DFT results

## clean Nb(110) surface after uptake of 26.1 F atoms/nm², removal of one surface atom as NbF5(g), 0.92 nm^2 surface supercell
r2SCAN+rVV10 results
remark: not checked against measurements; a rebuilt layer, which a real surface needn't reach; an upper bound
ΔE_rem (minimum over sites found, any ligands supplied by the surface): 1.18 eV